DFT results

DFT-r2SCAN gives ZrTiSi (I4/mmm, no. 139) (under biaxial strain of +2.4% in the (001) plane) a density of electronic states g(E) within roughly 0.2 eV on either side of the Fermi level of 1.026 states/eV per atom, a strain energy E_s of 16.30 meV atom⁻¹ and a mean biaxial stress (tension positive) of 5.789 GPa.